With DFT (LDA), we obtain for HfTe (P4/nmm) (ε$_{biax}$ = +3.6% in the (001) plane) a density of states within about 0.2 eV of the Fermi energy of 0.484 states/eV per atom, a Fermi velocity averaged over the Fermi surface of 3.176 10⁵ m/s, a ΔE vs. the undeformed cell of 35.51 meV atom⁻¹ and an average in-plane normal stress (+ tensile, − compressive) of 6.814 GPa. Calculations on C$_6$H$_3$Cl$_2$NO$_2$ (P2$_1$/m) (P = 6 GPa) with rVV10 yield a m$_h$* (harmonic average over directions) of 3.124 m_e. With r2SCAN+D3(BJ), we obtain for VPt4S3Se7 (P3m1) a magnetization M of 0.08 μB/atom. With DFT-HSE06, we obtain for CsMgAlP2 (C2/m) a calculated band gap E$_g$ of 2.32 eV. Calculations on Ga$_6$NP$_5$ (P3m1) (ε$_{biax}$ = -0.5% in the (0001) plane) with GFN1-xTB (tight binding) yield a volume per atom of 20.9 Å³/atom. With DFT-HSE06, we obtain for MnFe$_3$Co$_2$Pt$_4$ (Pmm2) a density of states within about 0.2 eV of the Fermi energy of 0.281 states/eV per atom, a spin polarization P close to the Fermi level of -32.21 % and a largest single-site spin moment (m$_{max}$) of 3.914 μB. Calculations on Zn$_6$NSbBi$_2$ (Fm-3m) with DFT-r2SCAN yield a volume per atom of 20.4 Å³/atom. With SOGGA11, we obtain for BaGe$_2$As$_2$ (P4$_2$mc) a formation energy from the elements of -0.54 eV/atom. Calculations on Na2AgF3 (P-3m1) with DFT-HSE06 yield a formation energy from the elements of -2.25 eV/atom. Calculations on Cd$_5$SnS$_5$Se (Cm) with PET-OMat-S+D3(BJ) (machine-learned potential) yield a formation energy from the elements of -0.59 eV/atom. With PBEsol+SOC, we obtain for CdFeIr$_2$ (Fm-3m) a magnetization M of 1.03 μB/atom. With MACE-MPA-0 (machine-learned potential), we obtain for Mn$_4$Fe$_4$Ni (I4/mmm) a Hill-averaged shear modulus G$_H$ of 60.20 GPa, a polycrystalline Young's modulus (Hill) of 147.8 GPa, an elastic modulus C$_{11}$ of 127.0 GPa, an elastic modulus C$_{12}$ of 80.96 GPa, an elastic modulus C$_{13}$ of 78.13 GPa and an elastic modulus C$_{33}$ of 97.56 GPa.